Calculated properties

A sheet of Ge2ZrF8 (C2/m) (3 layers) was studied in vdW-DF2, where its calculated E_gap equals 4.55 eV. The (11-20) facet of KTlO2 (#166) (film thickness 8.6 Å) was studied in mBEEF, where its calculated E_gap equals 1.68 eV.